According to r2SCAN meta-GGA, AuSiP (R3m) has a field gradient Vzz (Si) of -4.63 ×10²¹ V/m², a field gradient's asymmetry (Si) of 0.00, a field gradient Vzz (P) of -2.52 ×10²¹ V/m² and a field gradient's asymmetry (P) of 0.00.
At the r2SCAN+rVV10 level, Cs3In2H4 (C2/c) shows a field gradient Vzz (In) of -12.1 ×10²¹ V/m², a field gradient's asymmetry (In) of 0.55, a quadrupole coupling size (In) of 226 MHz and a highest NQR line (In) of 36.7 MHz.
At the r2SCAN meta-GGA level, Hf2SnP (R3m) shows a field gradient Vzz (Sn) of -22.8 ×10²¹ V/m², a field gradient's asymmetry (Sn) of 0.00, a field gradient Vzz (P) of 0.44 ×10²¹ V/m² and a field gradient's asymmetry (P) of 0.00.
According to r2SCAN meta-GGA, Y4ZrSi3 (P-31m) has a field gradient Vzz (Zr) of 2.36 ×10²¹ V/m², a field gradient's asymmetry (Zr) of 0.00, a quadrupole coupling size (Zr) of 10.1 MHz, a highest NQR line (Zr) of 3.02 MHz, a field gradient Vzz (Si) of 3.18 ×10²¹ V/m² and a field gradient's asymmetry (Si) of 0.06.
At the r2SCAN meta-GGA level, orthorhombic ScFe4Si2 (Pnnm, no. 58) shows a field gradient Vzz (Sc) of 1.49 ×10²¹ V/m², a field gradient's asymmetry (Sc) of 0.99, a quadrupole coupling size (Sc) of 7.91 MHz, a highest NQR line (Sc) of 1.52 MHz, a field gradient Vzz (Si) of 2.58 ×10²¹ V/m² and a field gradient's asymmetry (Si) of 0.18.
At the r2SCAN+rVV10 level, monoclinic LaPuNIBr2 (C2/m, no. 12) shows a field gradient Vzz (La) of -7.85 ×10²¹ V/m², a field gradient's asymmetry (La) of 0.79, a quadrupole coupling size (La) of 39.1 MHz, a highest NQR line (La) of 7.82 MHz, a field gradient Vzz (N) of 2.06 ×10²¹ V/m² and a field gradient's asymmetry (N) of 0.86.
At the r2SCAN meta-GGA level, orthorhombic AgCrF7 (Pnma, no. 62) shows a field gradient Vzz (Ag) of 17.5 ×10²¹ V/m², a field gradient's asymmetry (Ag) of 0.05, a field gradient Vzz (Cr) of 8.27 ×10²¹ V/m², a field gradient's asymmetry (Cr) of 0.09, a quadrupole coupling size (Cr) of 30.0 MHz and a highest NQR line (Cr) of 15.0 MHz.
At the r2SCAN+rVV10 level, PtAu2Sb6 (P-31m) shows a field gradient Vzz (Sb) of 5.06 ×10²¹ V/m², a field gradient's asymmetry (Sb) of 0.63, a quadrupole coupling size (Sb) of 66.5 MHz and a highest NQR line (Sb) of 18.7 MHz.
At the r2SCAN meta-GGA level, orthorhombic Zr2CuGe4 (Cmcm, no. 63) shows a field gradient Vzz (Cu) of 1.33 ×10²¹ V/m², a field gradient's asymmetry (Cu) of 0.01, a quadrupole coupling size (Cu) of 7.07 MHz and a highest NQR line (Cu) of 3.54 MHz.
At the r2SCAN meta-GGA level, MgMnCo2 (P4/mmm) shows a field gradient Vzz (Mg) of 0.28 ×10²¹ V/m², a field gradient's asymmetry (Mg) of 0.91, a quadrupole coupling size (Mg) of 1.36 MHz, a highest NQR line (Mg) of 0.366 MHz, a field gradient Vzz (Mn) of 1.96 ×10²¹ V/m² and a field gradient's asymmetry (Mn) of 0.65.
At the r2SCAN meta-GGA level, rhombohedral Rb2PbW3O12 (R-3m, no. 166) shows a field gradient Vzz (W) of -22.0 ×10²¹ V/m² and a field gradient's asymmetry (W) of 0.39.
According to r2SCAN meta-GGA, orthorhombic NaAgMgF4 (Imma, no. 74) has a field gradient Vzz (Na) of 1.35 ×10²¹ V/m², a field gradient's asymmetry (Na) of 0.93, a quadrupole coupling size (Na) of 3.41 MHz, a highest NQR line (Na) of 1.93 MHz, a field gradient Vzz (Ag) of 3.90 ×10²¹ V/m² and a field gradient's asymmetry (Ag) of 0.53.
At the r2SCAN meta-GGA level, Sr2Co5B4 (Fmmm) shows a field gradient Vzz (Sr) of 11.2 ×10²¹ V/m², a field gradient's asymmetry (Sr) of 0.99, a quadrupole coupling size (Sr) of 82.9 MHz, a highest NQR line (Sr) of 12.7 MHz, a field gradient Vzz (B) of 0.51 ×10²¹ V/m² and a field gradient's asymmetry (B) of 0.03.
According to r2SCAN meta-GGA, Ca2PdAg (P4/mmm) has a field gradient Vzz (Ca) of 0.06 ×10²¹ V/m², a field gradient's asymmetry (Ca) of 0.00, a quadrupole coupling size (Ca) of 0.064 MHz, a highest NQR line (Ca) of 0.014 MHz, a field gradient Vzz (Pd) of 0.35 ×10²¹ V/m² and a field gradient's asymmetry (Pd) of 0.00.
At the r2SCAN+U level, K2BaNpF8 (I-4m2) shows a field gradient Vzz (Ba) of -4.54 ×10²¹ V/m², a field gradient's asymmetry (Ba) of 0.00, a quadrupole coupling size (Ba) of 25.9 MHz, a highest NQR line (Ba) of 13.0 MHz, a field gradient Vzz (F) of 4.35 ×10²¹ V/m² and a field gradient's asymmetry (F) of 0.05.
At the r2SCAN+U level, TlCdCrF6 (Imma) shows a field gradient Vzz (Tl) of -3.44 ×10²¹ V/m², a field gradient's asymmetry (Tl) of 0.05, a field gradient Vzz (Cd) of 11.9 ×10²¹ V/m², a field gradient's asymmetry (Cd) of 0.95, a field gradient Vzz (Cr) of 3.83 ×10²¹ V/m² and a field gradient's asymmetry (Cr) of 0.02.